Computed values

Q: What does r2SCAN+rVV10 give for In1 N1 S1 Zn1 (P3m1, #156)?
A: The formation energy from the elements is -0.51 eV per atom.

Q: What does isotropic Eliashberg theory in r2SCAN give for Si2 Tc3 Y1 (Cmcm, #63) (spin-orbit: if heavy)?
A: The r2SCAN-based isotropic Migdal–Eliashberg critical temperature corrected for spin-orbit interaction where applicable is 2.2 K.

Q: What does the Bethe-Salpeter equation (on r2SCAN's bands) give for F6 Pb1 Si1 (P42/mcm, #132)?
A: The BSE binding energy of the lowest singlet exciton is 1.131 eV, the energy of the lowest singlet exciton relative to the lowest triplet is 966.5 meV, the first bright exciton's oscillator strength in its most strongly absorbed polarisation is 17.4 per nm³, the total oscillator strength f_tot of the first bright exciton is 5.79 per nm³, the energy difference ΔE between the first non-dark singlet state and the lowest singlet state is 0.000 meV and the energy separation from S1 to the first bright excitonic state is 0.000 meV.

Task: estimate the HSE06 hybrid DFT result for Ag3 Li1 O6 Si2 (Pca21, #29).
Answer: computed minimum direct band gap 2.35 eV

Task: estimate the HSE06 with independent particles, at long wavelengths result for At6 Li3 Sm1 (C2/m, #12) (wavelength: 193).
Answer: static refractive index (HSE06, independent-particle approximation) 2.19 and static birefringence Δn (HSE06, IPA) 0.021

Q: What does r2SCAN meta-GGA give for In4 Ra1 Se7 (Pc, #7)?
A: The formation energy from the elements is -0.98 eV per atom.

Q: What does HSE06 hybrid DFT give for Al2 As4 Se1 Sn1 Zn2 (I-4m2, #119)?
A: The computed energy band gap is 0.81 eV.

Task: estimate the r2SCAN+rVV10 result for a Bi1 Hg1 Se1(0001) slab (P-3m1, #164).
Answer: vacuum work function 4.59 eV

Task: estimate the r2SCAN meta-GGA result for Cs4 F2 O1 (Cmmm, #65).
Answer: electronic dielectric permittivity εel (r2SCAN meta-GGA) 3.13

Task: estimate the r2SCAN+rVV10 result for Br2 Ni1 Pt1 S2 (P-3m1, #164) (temperature: 300) (remark: without scattering by spins).
Answer: largest principal value of the lattice thermal conductivity tensor at 300 K from r²SCAN with van der Waals interactions 39.4 W/m·K, isotropic average of the lattice thermal conductivity tensor at 300 K without isotopic disorder (phonon Boltzmann equation, r2SCAN meta-GGA) 27.12 W/m·K, lattice thermal conductivity along the a axis at 300 K from the Boltzmann transport equation with r2SCAN 39.40 W/m·K, κ_lat,b (300 K, BTE, r2SCAN) 39.40 W/m·K and κL along c at 300 K (r2SCAN-BTE) 0.85 W/m·K

Q: What does r2SCAN+U give for Ac2 Cu2 O5 (Ima2, #46)?
A: The thermal-conductivity-weighted median phonon mean free path Λ50 at 300 K (Boltzmann transport, r2SCAN with Hubbard U) is 14.7 nm and the four-phonon contribution to the total scattering rate of heat-carrying phonons at 300 K (BTE, r2SCAN+U) is 11.4 %.

Q: What does HSE06 hybrid DFT give for chalcopyrite BeSiAs2 (temperature: 300)?
A: The largest principal value of the lattice thermal conductivity tensor at 300 K (HSE06, phonon BTE) is 140.19 W/m·K, the isotopically pure mean κL at 300 K (HSE06, BTE) is 139.61 W/m·K, the 4ph share of the total scattering rate of heat-carrying phonons at 300 K (HSE06 phonon BTE) is 14.6 %, the HSE06 BTE mean free path Λ50 at 50% thermal conductivity accumulation at 300 K is 439.3 nm, the 300 K lattice thermal conductivity (LTC) along a from the Peierls–Boltzmann equation using HSE06 is 137.21 W/m·K and the HSE06-BTE κl ∥ b at 300 K is 137.21 W/m·K.

Q: What does r2SCAN meta-GGA give for Ba1 N1 Na1 Nb1 O5 Ta1 (P4mm, #99)?
A: The electronic dielectric permittivity εel (r2SCAN meta-GGA) is 5.19.

Task: estimate the linear response in r2SCAN result for O1 Y1 (R-3m, #166).
Answer: λep 0.17

Task: estimate the r2SCAN, for the best-conducting or the mean polarisation result for Al1 C2 W1 (P63/mmc, #194) (remark: above a zero of ε1 at 1.54 eV that is too damped to count).
Answer: energy of the first plasmon for the polarisation of highest conductivity or averaged over polarisations 23.53 eV

Q: What does r2SCAN+rVV10 give for Cl3 Hf2 K6 Sc1 Te6 (P-31m, #162)?
A: The V/N is 30.6 Å3/atom.

Q: What does r2SCANh give for S3 Sb1 Sc1 (Pnma, #62) (remark: without LO-TO splitting)?
A: The maximum zone-center phonon frequency (no LO-TO splitting) is 339 cm^-1.

Q: What does r2SCAN+U give for Al1 Cu2 O4 (P2/m, #10)?
A: The V/N is 11.7 Å3/atom.

Q: What does r2SCAN+rVV10 give for an Al11 Cu4 Mn13 Te32(0 0 1) slab (P-4, #81)?
A: The E_surf is 0.75 J/m².

Task: estimate the r2SCAN+rVV10 result for Cd1 Te2 (Pnnm, #58).
Answer: mass per unit volume 6.41 g/cc, signed distance to the hull of all other phases (positive above) 82 meV atom⁻¹ and cohesion energy 2.37 eV per atom

Task: estimate the r2SCAN meta-GGA result for Hf2As3 (P4/nmm).
Answer: net spin moment 0.00 μB/atom

Q: What does r2SCAN meta-GGA give for Mo3 Si3 Tc2 (I4/m, #87)?
A: The formation energy from the elements is -0.40 eV per atom.

Q: What does r2SCAN meta-GGA give for Cu2 Hg1 S2 Si1 Te2 (C2, #5)?
A: The largest principal value of the r2SCAN BTE lattice thermal conductivity tensor at 300 K is 1.59 W/m·K, the isotropic average of the lattice thermal conductivity tensor at 300 K without isotopic disorder (phonon Boltzmann equation, r2SCAN meta-GGA) is 1.40 W/m·K, the four-phonon scattering fraction for heat-carrying modes at 300 K from the Boltzmann transport equation with r2SCAN is 24.4 %, the MFP below which phonons contribute 50% of κ_lat at 300 K (r²SCAN, BTE) is 66.0 nm, the lattice thermal conductivity along the a axis at 300 K from the Boltzmann transport equation with r2SCAN is 1.20 W/m·K and the κ_lat,b (300 K, BTE, r2SCAN) is 1.49 W/m·K.

Task: estimate the r2SCAN+rVV10 result for Cl6 Na1 V1 (C2/c, #15).
Answer: V/N 23.2 Å3/atom